First-principles data

* Ag₂BeS₄Sn (I4̄2m), (100) facet, 13.1 Å slab: DFT-HSE06 conduction band minimum below the vacuum level 4.26 eV
* Ag₃C₆CdKN₆ (P312), neutral vacant nitrogen site (VN), supercell of 34 atoms: DFT-r2SCAN (remark: doubtful) calculated largest gap near EF 0.838 eV
* Be₂CaN₂ (I4/mcm): DFT-HSE06 calculated bandgap 3.67 eV
* GaInPSb (Pmm2), (100) facet, 10.5 Å slab: DFT-HSE06 conduction band minimum below the vacuum level 3.81 eV